Computed values

Task: estimate the r2SCAN result for a free-standing 0.46 nm thick (111) film of Mo in Im-3m (5 atomic layers) (remark: this method missed its lab check on elements' work functions).
Answer: work function 3.87 eV

Task: estimate the r2SCAN+rVV10 result for a pseudomorphic Ta overlayer on W(100) (1 monolayer) (remark: the slab's magnetism may be an artefact).
Answer: work function 4.26 eV, shortest interfacial bond length to substrate W 2.71 angstrom, average Bader charge of the first-layer atoms 0.35 e, top-layer spin magnetic moment per atom (Hirshfeld, absolute value) 0.05 Bohr magnetons and surface-layer d-band centre with respect to the Fermi level 0.68 eV

Task: estimate the rev-vdW-DF2 result for an adlayer of atomic F on Si-terminated Mo5Si3(110) (1.01 nm² cell).
Answer: Φ(θ = 8.0 nm⁻²) 6.47 eV, average Bader charge per adsorbate at a coverage of 8.0 nm⁻² -0.79 e, Φ(θ = 9.9 nm⁻²) 6.77 eV, average Bader charge per adsorbate at a coverage of 9.9 nm⁻² -0.77 e, Φ(θ = 11.9 nm⁻²) 6.85 eV and average Bader charge per adsorbate at a coverage of 11.9 nm⁻² -0.78 e

Q: What does r2SCAN give for a free-standing 0.57 nm diameter [100] nanowire of RuSi in Pm-3m (6 atoms per repeat, as Ru3Si3) (remark: this method missed its lab check on elements' work functions)?
A: The work function is 4.12 eV.

Q: What does PBEsol on rescaled r2SCAN geometries give for a free-standing 0.76 nm thick (10-10) film of TaN in P-6m2 (6 atomic layers, unlike faces with the top one Ta-terminated) (remark: this method missed its lab check on elements' work functions)?
A: The work function Φ averaged over both faces is 5.35 eV.

Task: estimate the r2SCAN+rVV10 result for pseudomorphic Ag on Ta(110) (2 monolayers).
Answer: work function 4.09 eV, shortest interfacial bond length to substrate Ta 2.86 angstrom, average Bader charge of the first-layer atoms -0.27 e, top-layer spin magnetic moment per atom (Hirshfeld, absolute value) 0.00 Bohr magnetons and surface-layer d-band centre with respect to the Fermi level -4.40 eV

Task: estimate the RPBE on rescaled r2SCAN geometries result for a free-standing 0.85 nm thick (110) film of IrAl in Pm-3m (4 atomic layers) (remark: this method missed its lab check on elements' work functions).
Answer: work function 4.94 eV

Task: estimate the PBEsol on rescaled r2SCAN geometries result for a free-standing 3.07 nm thick (111) film of CoSi2 in Fm-3m (30 atomic layers, both faces Si-terminated and cut 0.77 Å above the next Co layer, with 8.2 F atoms/nm² adsorbed in an ordered layer on the top face) (remark: this method missed its lab check on elements' work functions).
Answer: work function Φ averaged over both faces 5.84 eV

Q: What does rev-vdW-DF2 give for an adlayer of atomic O on Si-terminated ZrSi2(021) (axes c < a < b) (0.92 nm² cell) (remark: the surface itself rearranges; lies above a mixture of thinner and denser layers in rev-vdW-DF2)?
A: The Φ(θ = 6.6 nm⁻²) is 4.93 eV, the average Bader charge per adsorbate at a coverage of 6.6 nm⁻² is -1.52 e, the Φ(θ = 8.7 nm⁻²) is 5.51 eV, the average Bader charge per adsorbate at a coverage of 8.7 nm⁻² is -1.47 e, the Φ(θ = 10.9 nm⁻²) is 5.66 eV and the average Bader charge per adsorbate at a coverage of 10.9 nm⁻² is -1.49 e.

Task: estimate the rev-vdW-DF2 result for CH overlayer on δ-Ni2Si(100) with Ni termination (Miller indices for b < a < c) (1.05 nm² cell).
Answer: Φ(θ = 1.0 nm⁻²) 4.85 eV, average Bader charge per adsorbate at a coverage of 1.0 nm⁻² -1.05 e, Φ(θ = 3.8 nm⁻²) 4.51 eV, average Bader charge per adsorbate at a coverage of 3.8 nm⁻² -1.05 e, Φ(θ = 5.7 nm⁻²) 4.39 eV and average Bader charge per adsorbate at a coverage of 5.7 nm⁻² -1.11 e

Task: estimate the rev-vdW-DF2 result for an adlayer of NH2 on Al-terminated θ-CuAl2(001) (1.46 nm² cell) (remark: the surface itself rearranges; at best metastable in rev-vdW-DF2; may be far too high, as forms that rebuild the surface were set aside).
Answer: Φ(θ = 14.4 nm⁻²) 2.31 eV

Q: What does RPBE on rescaled r2SCAN geometries give for a free-standing 0.75 nm diameter [111] nanowire of Ta in Im-3m (7 atoms per repeat) (remark: this method missed its lab check on elements' work functions)?
A: The work function is 3.64 eV.